Compound & Symmetry & System & Functional & Remark & Result \\
\hline
wurtzite cadmium selenide & - & Ti_Cd & DD-RSH-CAM & - & ZPL position for hole capture by a center of charge 0 1.53 eV; relaxation energy for hole capture in charge state 0 0.39 eV; average phonon energy for hole capture in charge state 0 23 meV; PL band maximum ħω_max for radiative capture of a VBM hole in charge state 0 1.14 eV; free-to-bound emission linewidth at room temperature (hole capture in charge state 0) 0.35 eV \\
M'-yttrium tantalate & - & Taᵢ & r2SCAN with HSE06 band edges & - & zero-phonon line energy E_ZPL for capture of an electron by the defect with charge +5 3.00 eV; d_FC (electron capture, initial charge state +5) 0.96 eV; average phonon energy for electron capture in charge state +5 60 meV; lower-bound Huang-Rhys factor for capture of an electron by the defect with charge +5 16.0; configuration-coordinate crossing-point barrier for electron capture by the +5 charge state 1.08 eV; luminescence band maximum for radiative capture of an electron by the defect with charge +5 2.04 eV \\
Ba₂NbO₆Tm & Fm3̄m, cubic & Mg_Tm & r2SCAN with HSE06 band edges & further charges may be stable & zero-phonon line energy E_ZPL for capture of an electron by the defect with charge 0 3.70 eV; d_FC (electron capture, initial charge state 0) 1.24 eV; average phonon energy for electron capture in charge state 0 47 meV; lower-bound Huang-Rhys factor for capture of an electron by the defect with charge 0 26.3; configuration-coordinate crossing-point barrier for electron capture by the 0 charge state 1.21 eV; luminescence band maximum for radiative capture of an electron by the defect with charge 0 2.45 eV \\
Hf3ZrO8 & P-1 & Mn on Hf's site, site 2i at 0.22 0.21 0.98 & r2SCAN with HSE06 band edges & further charges may be stable & zero-phonon line energy E_ZPL for capture of an electron by the defect with charge 0 3.07 eV; d_FC (electron capture, initial charge state 0) 1.19 eV; average phonon energy for electron capture in charge state 0 70 meV; lower-bound Huang-Rhys factor for capture of an electron by the defect with charge 0 17.1; configuration-coordinate crossing-point barrier for electron capture by the 0 charge state 0.73 eV; luminescence band maximum for radiative capture of an electron by the defect with charge 0 1.87 eV \\